PBE gives the (10-11) surface of Li2HfN2 (space group P-3m1) (5.0 Å film) a calculated band gap of 1.46 eV. LDA predicts that the (11-20) surface of Al2NP (space group P3m1) (3.5 Å film) has a calculated band gap of 2.64 eV.